Computed values

Crystal  Space group  Theory  Result
tetragonal Hf-Pt-Cu compound HfPt$_2$Cu  P4/mmm  r²SCAN  imaginary part of the dielectric constant due to interband transitions at 0.5 eV 2.1; imaginary part of the dielectric constant due to interband transitions at 0.75 eV 6.4; imaginary part of the dielectric constant due to interband transitions at 1 eV 8.0; imaginary part of the dielectric constant due to interband transitions at 1.25 eV 12; imaginary part of the dielectric constant due to interband transitions at 1.5 eV 16; imaginary part of the dielectric constant due to interband transitions at 2 eV 21
tetragonal Sc-Mg-Ru compound Sc$_2$Mg$_2$Ru  I4/mmm  r²SCAN  imaginary part of the dielectric constant due to interband transitions at 3 eV 13; imaginary part of the dielectric constant due to interband transitions at 5 eV 5.5